Calculated properties

Ti4CrC5 (space group R-3m) by DFT (r2SCAN) => mean Bader charge (Ti) 1.79 e, mean Bader charge (Cr) 1.40 e, mean Bader charge (C) -1.71 e